DFT results

With LDA, we obtain for Si-I a bulk modulus B of 97 GPa. In the lab, it shows a bulk modulus of 99.2 GPa.
Calculations on Li2HgI4 [I-4] with PBE yield a calculated minimum direct energy gap of 2.101 eV.